Computed values

γ-Si3N4 in Fd-3m, +1% biaxial strain in the (001) plane
functional: GGA-PBEsol
remark: doubtful
E(ε) − E(0): 2.935 meV/atom

MgSnSeTe in No. 156, using the PbMgSeTe cell parameters
functional: GLLB-SC
theoretical minimum direct band gap: 2.012 eV